Calculated properties

When V_O + 2 H near the a-Al2O3/a-In3GaZn2O8 interface (0.4 Å into the a-In3GaZn2O8 from interface 1) is calculated with HISS (remark: one site in one model; a metastable level in HSE06; the glass itself may hold the carrier; the passivant doesn't stay bonded at the defect; includes a wider rearrangement of the stack; the same calculation in HSE06 missed its lab check), the (+3/+2) charge transition level above the VBM of amorphous In3GaZn2O8 is 0.84 eV.

When a vacant O site with 2 neighboring Hf exchanged for 2 La near the boundary between an amorphous HfO2 film and the underlying amorphous In3GaZn2O8 (0.1 Å into the a-HfO2 from interface 1) is calculated with TASK (remark: one site in one model; the same calculation in HSE06 missed its lab check), the (+2/0) charge transition level above the VBM of amorphous In3GaZn2O8 is 0.02 eV.